1. transition state of the gas-phase protolysis MoO2Br2 + CH3C(O)OH → MoO2(CH3C(O)O)Br + HBr, singlet PES: ωB97X-D3(BJ) Mo-Br distance (breaking bond) 3.06 Å, Mo-Br Mayer bond order (breaking bond) 0.32, H-O distance (breaking bond) 1.65 Å, H-O Mayer bond order (breaking bond) 0.11, Mo-O distance (forming bond) 1.93 Å, Mo-O Mayer bond order (forming bond) 0.66